Computed values

When tetragonal VZr2CN2 (space group I4mm) is calculated with GGA-PBE (remark: doubtful), the formation energy is -1.15 eV/atom.